Computed values

1. PtPdSe4 in C2/m, sheet, 2 layers: LDA density of states N(E) averaged over approximately E<sub>F</sub> ± 0.2 eV 0.355 states/eV per atom
2. Pt<sub>3</sub>Ni<sub>4</sub> in R3m, no. 160: r2SCAN density of states N(E) averaged over approximately E<sub>F</sub> ± 0.2 eV 0.753 states/eV per atom, DOS spin polarization near E<sub>F</sub> -54.22 %, max. atomic spin moment m<sub>s</sub> 1.081 Bohr magnetons